1. YMoN₃ (Pna2₁): r²SCAN density 6.19 g/cm³, cohesive energy 5.90 eV/atom
2. TaMoO₅ (C2/c): r2SCAN+U density 6.98 g/cm³, energy above competing phases 58 meV/atom
3. LiCa₂ (P4/nmm): r²SCAN density 1.34 g/cm³, energy above competing phases 18 meV/atom, cohesive energy 1.91 eV/atom, states at Fermi level 0.96 per eV per atom
4. LaLuSe₂ (R3̄m): r²SCAN density 7.79 g/cm³, cohesive energy 5.36 eV/atom, states at Fermi level 0.437 per eV per atom
5. SrRhGe2 (Cmcm): r²SCAN density 6.63 g/cm³, energy above competing phases 93 meV/atom, cohesive energy 4.40 eV/atom, states at Fermi level 0.37 per eV per atom
6. NbAs₂ (C2/m): r²SCAN density 7.38 g/cm³, energy above competing phases -79 meV/atom, cohesive energy 4.65 eV/atom, states at Fermi level 0.07 per eV per atom [experiment: density = 7.41 g/cm³ (monoclinic)]
7. SrCoRuO₅ (P2₁/c): r²SCAN density 5.58 g/cm³, energy above competing phases 60 meV/atom, cohesive energy 5.10 eV/atom
8. half-Heusler LiCaAs: r²SCAN density 2.76 g/cm³, energy above competing phases 90 meV/atom, cohesive energy 3.32 eV/atom
9. Mn₃Nb₆O₁₁ (P3̄m1): r²SCAN density 6.13 g/cm³, energy above competing phases -37 meV/atom, cohesive energy 6.35 eV/atom
10. Mn₃GeN (I4/mcm): r²SCAN density 6.66 g/cm³, energy above competing phases 9 meV/atom, cohesive energy 4.06 eV/atom, states at Fermi level 0.39 per eV per atom
11. LiFeAlH6 (P63): GGA-PBEsol density 2.45 g/cm³, energy above competing phases -55 meV/atom
12. VFeCoGe (F4̄3m): r²SCAN density 8.49 g/cm³, energy above competing phases 112 meV/atom, cohesive energy 4.67 eV/atom, states at Fermi level 0.30 per eV per atom
13. Mn₅Fe₄O₁₂ (P1̄): r2SCAN+U density 4.90 g/cm³, energy above competing phases 8 meV/atom
14. CuSCN (P63mc): r²SCAN density 2.98 g/cm³, energy above competing phases 286 meV/atom, cohesive energy 4.68 eV/atom [experiment: CuSCN (phase not stated): density = 2.85 g/cm³ (described as amorphous powder)]
15. akimotoite (MgSiO3) (R-3): r²SCAN density 3.80 g/cm³, energy above competing phases 109 meV/atom, cohesive energy 5.94 eV/atom [experiment: density = 3.8 g/cm³ (akimotoite)]
16. β-B₂O₃: r²SCAN density 3.10 g/cm³, energy above competing phases 11 meV/atom, cohesive energy 6.71 eV/atom [experiment: density = 3.11 g/cm³ (B2O3-II); B2O3 (phase not stated): cohesive energy = 3145.7 kJ/mol (298 K, standard enthalpy of atomisation)]
17. Cu₂ZnSe₂S (Cmc2₁): r²SCAN density 5.29 g/cm³, energy above competing phases 69 meV/atom, cohesive energy 3.27 eV/atom, states at Fermi level 0.66 per eV per atom
18. CaPb₂Bi₂ (Cmcm): r²SCAN density 9.21 g/cm³, energy above competing phases 37 meV/atom, cohesive energy 2.79 eV/atom, states at Fermi level 0.42 per eV per atom
19. Mg₂Si₂As₃P (C2): r²SCAN density 3.29 g/cm³, energy above competing phases 2 meV/atom, cohesive energy 3.54 eV/atom
20. Zr5In3Ga (P63/mcm): r²SCAN density 7.39 g/cm³, energy above competing phases -10 meV/atom, cohesive energy 4.75 eV/atom, states at Fermi level 0.79 per eV per atom
21. Na₆(PO₄)₂·H₂O (C2/c): r2SCAN+rVV10 density 2.77 g/cm³, energy above competing phases -6 meV/atom, cohesive energy 4.53 eV/atom
22. NaIO3 (R3m): r²SCAN density 3.68 g/cm³, energy above competing phases 94 meV/atom, cohesive energy 3.03 eV/atom [experiment: NaIO3 (Pnma): density = 4.28 g/cm³]
23. Zr₂MoO₆ (C2/m): r²SCAN density 6.11 g/cm³, energy above competing phases 114 meV/atom, cohesive energy 6.87 eV/atom
24. Ti2GeN (P63/mmc): r²SCAN density 5.90 g/cm³, energy above competing phases 23 meV/atom, states at Fermi level 0.51 per eV per atom
25. HfSn2O6 (P42/mnm): r²SCAN density 7.69 g/cm³, energy above competing phases 35 meV/atom, cohesive energy 5.79 eV/atom
26. KMgBr3 (P63/mmc): r2SCAN+rVV10 density 3.39 g/cm³, cohesive energy 3.24 eV/atom
27. DyMnSi (Pnma): r²SCAN density 7.17 g/cm³, states at Fermi level 0.73 per eV per atom
28. ThNi2H6 (P6/mmm): r²SCAN density 8.22 g/cm³, energy above competing phases -71 meV/atom, cohesive energy 3.65 eV/atom, states at Fermi level 0.26 per eV per atom
29. tetragonal spinel LiMn₂O₄: r²SCAN density 4.35 g/cm³, energy above competing phases 20 meV/atom, cohesive energy 4.91 eV/atom, states at Fermi level 0.43 per eV per atom [experiment: LiMn2O4 (spinel, Fd-3m): density = 4.2 g/cm³]
30. HfFeAl (Amm2): r²SCAN density 9.24 g/cm³, energy above competing phases 9 meV/atom, cohesive energy 5.26 eV/atom, states at Fermi level 0.56 per eV per atom
31. Cs₃Au (C2/m): optB86b-vdW density 3.48 g/cm³, energy above competing phases 36 meV/atom, states at Fermi level 1.02 per eV per atom
32. Heusler Pd₂HfAl: r²SCAN density 10.67 g/cm³, energy above competing phases -2 meV/atom, cohesive energy 5.37 eV/atom, states at Fermi level 0.55 per eV per atom